{"compound": "In2GaAlO6", "space_group": "Cm", "method": "HSE06@PBE", "calculated energy gap [eV]": 3.37}
{"compound": "Ba₂SrHf₃O₉", "space_group": "P4/mmm, #123", "method": "PBE", "remark": "doubtful", "cell length c [Å]": 12.54}
{"compound": "Ba2ZrTiO6", "space_group": "Pmm2", "method": "PBE", "atomic volume [Å^3/atom]": 14.4}
{"compound": "GaAlBN₃", "space_group": "P3m1, #156", "system": "pressurized to 5 GPa", "method": "PET-MAD-S 1.6 (machine-learned potential)", "atomic volume [Å^3/atom]": 9.0}